clean (010) face of beta-Ga₂O₃, etch step *OH + *OH → *O + H2O(g) (H2O forming from OH and a neighbouring OH; once the site has reacted with 2 HCl), cell area 1.37 nm²; r²SCAN+rVV10 (remark: the initial surface may have a lower form; the surface is metastable, as it has a lower form); highest occupied level of the slab (before the step, relative to vacuum): -6.16 eV; lowest unoccupied level of the slab (before the step, relative to vacuum): -4.30 eV
(101̄0) α-quartz SiO₂ bearing 7.6 vicinal OH groups per nm², etch step (*O)SiF3 + H2O(g) → *OH + SiF3(OH)(g) (H2O breaking the last Si-O back bond; once the site has reacted with 2 HF), cell area 1.31 nm²; r²SCAN+rVV10; highest occupied level of the slab (before the step, relative to vacuum): -8.33 eV; lowest unoccupied level of the slab (before the step, relative to vacuum): -2.16 eV; change in the cell's outward dipole (at the transition state, from the surface before the step): -0.38 e Å
bare AlAs(001)-c(4×4)β, reaction Sb2(g) → Sb2* (adsorption of a growth species), cell area 1.28 nm²; r²SCAN+rVV10 (remark: a bond of the slab itself opens; its k-points omit Γ, so the gap may be too wide); highest occupied level of the slab (before adsorption, relative to vacuum): -5.33 eV; lowest unoccupied level of the slab (before adsorption, relative to vacuum): -4.15 eV
hydroxylated α-Al₂O₃(0001), with 15.3 bridging OH per nm², reaction O-H* + SiHMe(OEt)2 → O-SiHMe(OEt)* + EtOH (first ligand exchange), cell area 1.37 nm²; r²SCAN+rVV10; highest occupied level of the slab (before the step, relative to vacuum): -5.57 eV; lowest unoccupied level of the slab (before the step, relative to vacuum): -0.60 eV; change in the cell's outward dipole (at the transition state, from the surface before the step): -0.34 e Å